{"formula": "OH-terminated α-cristobalite SiO₂(101) with 4.9 single Si-OH groups per nm²", "case": "band of the O-H stretch of hydrogen-bonded OH bonded to Si (the lower in wavenumber of 2 such; one mode per cell) at the reacting site after the step O-HfCl3* + glycol → O-HfCl2(OCH2CH2OH)* + HCl (earlier: HfCl4 binds at O-H and loses Cl as HCl), 1.6 nm² cell", "xc": "PBEsol", "remark": "not checked against measurements; another conformer than in r2SCAN+rVV10; the product may have lower forms", "infrared intensity (per cell, field normal to the surface) [km/mol]": 280}